DFT results

According to DFT-r2SCAN, Sc2AgGa2 in P4/mbm has a wavelength of the dip in reflectivity of 610 nm and a reflectance at the dip of 47 %.
According to r²SCAN+rVV10, C9H13N3O4 in P-1 has an electron occupation of the 2p subshell per carbon atom of 2.5, an occupied C 2p band center relative to the valence band maximum of -5.16 eV, an electron occupation of the 1s subshell per hydrogen atom of 0.6, an occupied H 1s band center relative to the valence band maximum of -5.69 eV, an electron occupation of the 2p subshell per oxygen atom of 4.7 and an occupied O 2p band center relative to the valence band maximum of -3.24 eV.
At the DFT-r2SCAN level, KH3F4 in R-3c shows a bulk modulus under hydrostatic loading of 19.1 GPa.
At the DFT-r2SCAN level, ScCuAg2 in I-4m2 shows a CIE 1976 lightness of 74, an a* of 7, a CIE 1976 b* coordinate of 6 and a chroma C* of 9.
According to r²SCAN+rVV10, ErYO2Br2 in P4mm has a ΔEf of -3.29 eV per atom.
According to r²SCAN+U, FePaAsO5 in C2/c has a Vzz(Fe) of -10.5 ×10²¹ V/m², a ηQ(Fe) of 0.46, a Vzz(As) of -29.1 ×10²¹ V/m², a ηQ(As) of 0.87, an absolute value of the nuclear quadrupole coupling constant of arsenic of 219 MHz and a highest As NQR frequency of 123 MHz.
At the DFT-r2SCAN level, YbB2O4Cl in P-1 shows an effective mass of holes at 7° to the b-axis of 1.1 mₑ and a hole mass 7° off the bc-plane normal of 19 mₑ.
At the r²SCAN+rVV10 level, LiMnIn4Se8 in R3m shows a Vzz(Li) of 0.01 ×10²¹ V/m², a Vzz(Mn) of 0.50 ×10²¹ V/m², a ηQ(Mn) of 0.00, an absolute value of the nuclear quadrupole coupling constant of manganese of 3.98 MHz and a highest Mn NQR frequency of 1.19 MHz.
At the r²SCAN+U level, FePtGaO6 in P-31c shows a Vzz(O) of 8.56 ×10²¹ V/m², a ηQ(O) of 0.62, an absolute value of the nuclear quadrupole coupling constant of oxygen of 5.30 MHz and a highest O NQR frequency of 1.49 MHz.
According to r²SCAN shifted to the HSE06 gap, Cu3NbTe2S2 in Cmm2 has a theoretical absorption onset relative to the band gap of 0.69 eV, an energy at which direct absorption first reaches 10 per micrometre of 2.63 eV, a 589 nm absorption coefficient due to k-conserving transitions of 0.00 per μm and an ideal solar cell efficiency η (thickness L = 0.5 μm, direct absorption) of 10.4 %.
According to DFT-r2SCAN, Sc2HfNbO in P4/mmm has a R at λ = 450 nm of 53 %, a R at λ = 550 nm of 56 %, a R at λ = 633 nm of 57 % and a R at λ = 650 nm of 57 %.
At the r²SCAN+U level, FrMnF3 in Pm-3m shows a magnetic moment of 0.00 μB/atom.
According to DFT-r2SCAN, Sr3B2N4 in Pm-3m has an effective mass of electrons of 0.40 mₑ.
According to DFT-r2SCAN, NZP-type caesium zirconium phosphate has an average Bader charge of Cs of 0.91 e, an average Bader charge of Zr of 2.82 e, an average Bader charge of P of 3.91 e and an average Bader charge of O of -1.52 e.
According to DFT-r2SCAN, CaNiZn2 in Cmcm has a bare conduction-electron plasma energy Ep of 4.86 eV, a lowest of the three principal unscreened plasma energies of 3.08 eV, a lowest plasmon energy ħω_pl of 11.65 eV, a −ε1/ε2 at 633 nm of 0.66, a solar absorptance of an opaque sample of 33 % and a daylight transmission at 10 nm thickness of 35 %.
At the DFT-HSE06 level, LaTiF6 in Immm shows a theoretical energy band gap of 3.10 eV.